{"compound": "Cs2NaNF6", "space_group": "Fm-3m", "system": "P = 6 GPa", "method": "rev-vdW-DF2", "directional harmonic mean hole mass ⟨1/mh*⟩⁻¹ [m_e]": 6.200}
{"compound": "EuCo4P3", "space_group": "P4/mmm", "method": "HSE", "magnetization M [μB per atom]": 0.86}
{"compound": "Pb6IrO", "space_group": "P-31m", "method": "SevenNet-l3i5 (machine-learned potential)", "lowest zone-center optical phonon frequency (negative if imaginary) [cm⁻¹]": -52.21}
{"compound": "Cu5Zn4In", "space_group": "P4/mmm", "method": "r²SCAN", "N(E) within ~0.2 eV of EF [states/eV per atom]": 0.220}
{"compound": "C6H9TlF3NO", "space_group": "P2_1/c", "method": "rVV10", "lowest zone-center optical phonon frequency (negative if imaginary) [cm⁻¹]": 17.57}
{"compound": "Cr2OTeCl2", "space_group": "Pmmn", "system": "at 1 GPa", "method": "r2SCAN+rVV10", "calculated band gap [eV]": 0.00}
{"compound": "La2AlInO6", "space_group": "R-3", "system": "same cell size and shape as La2ScAlO6", "method": "GW (G0W0@PBE)", "energy at which optical absorption first reaches 10 per micrometre [eV]": 6.869, "589 nm reflectivity [%]": 11.05, "refractive index at 589 nm": 1.996, "absorption index k at 589 nm": 0.000, "refractive index at 193 nm": 2.514, "absorption index k at 193 nm": 0.000}
{"compound": "orthorhombic tridymite (SiO2)", "space_group": "C222_1", "system": "applied [001]–[100] shear of +1.8%", "method": "N12", "remark": "doubtful", "directional harmonic mean hole mass ⟨1/mh*⟩⁻¹ [m_e]": 1.958}
{"compound": "HfTiCSi", "space_group": "Pm", "method": "DFT-LDA", "N(E) within ~0.2 eV of EF [states/eV per atom]": 0.388}
{"compound": "SrCaIr3Rh", "space_group": "R-3m", "system": "R-3m atomic arrangement with 75% mixed pairs", "method": "PET-OMat-S (machine-learned potential)", "bulk modulus K [GPa]": 142}
{"compound": "TaW3S7Se", "space_group": "P3m1", "method": "DFT-LDA", "remark": "doubtful: it includes the strain energy of another functional's geometry", "ΔHf [eV per atom]": -1.07}
{"compound": "PdAuCu3", "space_group": "C2/c", "method": "GGA-PBEsol", "ΘD (elastic) [K]": 289.3}
{"compound": "α-MnSO4", "system": "-1.2% equibiaxial strain in (001)", "method": "GGA-PBEsol", "magnetization M [μB per atom]": 0.83}
{"compound": "MgMnSn", "space_group": "P4/nmm", "system": "NSP calculation", "method": "v2-sregTM", "N(E) within ~0.4 eV of EF [states/eV per atom]": 1.202}
{"compound": "MnFe2Pt2Pd", "space_group": "P4/mmm", "system": "same cell size and shape as MnFe2Pt2Ni", "method": "GGA-PBEsol", "N(E) within ~0.2 eV of EF [states/eV per atom]": 0.879, "DOS spin polarization near EF [%]": -10.71, "largest local magnetic moment (spin contribution) [μB]": 3.271}
{"compound": "Ir3CuAl4", "space_group": "P2/m", "method": "MACE-MPA-0 (machine-learned potential)", "VRH shear modulus G [GPa]": 82.46, "modulus of elasticity (Hill average) [GPa]": 217.6, "isotropic Poisson ratio (VRH)": 0.320, "longitudinal sound speed in the polycrystalline material [km s⁻¹]": 5.262, "isotropic aggregate VS [km s⁻¹]": 2.709, "ΘD (elastic) [K]": 376.4}
{"compound": "Hf2TiNi4Ge4", "space_group": "Immm", "system": "+1.6% [010] uniaxial strain, lateral dimensions fixed", "method": "MACE-MPA-0 (machine-learned potential)", "ΔE vs. the undeformed cell [meV/atom]": 2.598, "σ_uniaxial (tensile > 0) [GPa]": 3.481}
{"compound": "Pb2SeTe", "space_group": "Fd-3m", "method": "GGA-PBEsol", "total energy with respect to the Imma-ordered phase [meV/atom]": -14.06}
{"compound": "MgCd3O4", "space_group": "Pmmm", "system": "+1.5% biaxial strain in the (001) plane", "method": "r²SCAN", "volume per atom [Å³ per atom]": 12.5}
{"compound": "Hf2PtSi2", "space_group": "C2/m", "method": "PET-OMat-S (machine-learned potential)", "remark": "without LO-TO splitting", "highest phonon wavenumber at q = 0 (without LO–TO splitting) [cm⁻¹]": 411}
{"compound": "AlGaN2", "space_group": "R-3m", "method": "revTPSS", "remark": "doubtful: it includes the strain energy of another functional's geometry", "total energy with respect to the P-3m1-ordered phase [meV/atom]": 5.178}
{"compound": "Ni3C2", "space_group": "P4/mbm", "system": "at 6 GPa", "method": "DFT-LDA", "N(E) within ~0.2 eV of EF [states/eV per atom]": 0.713}
{"compound": "Mn2Fe4CoNi5", "space_group": "Pmm2", "system": "+1% uniaxial strain along [010], other dimensions held", "method": "HSE", "calculated band gap [eV]": 0.00}
{"compound": "Na2HgSiSSe3", "space_group": "Cm", "system": "on the lattice of Ag2HgSiSSe3", "method": "GGA-PBEsol", "calculated direct gap Eg,dir [eV]": 1.149}